Simulation summary

PBEsol run on tetragonal Zr8C4O (P-4m2), Si atom occupying a C lattice site (Si_C) (site 3 of 3), sublattice concentration 1/8 finished: N(E) within ~0.4 eV of EF = 0.573 states/eV per atom
r²SCAN+rVV10 run on trigonal Ni2CoTi2Si4 (P3m1), neutral Ni-on-Co antisite (Ni_Co), supercell size: 36 atoms finished: N(E) within ~0.4 eV of EF = 0.256 states/eV per atom